Computed values

Calculations on ordered Hf0.25Zr0.5Ti0.25O2 [Pm] with PBEsol yield a shortest bond length from Zr to its first coordination sphere of 2.055 Å and a longest Zr–X distance (X = first-shell neighbor) of 2.286 Å.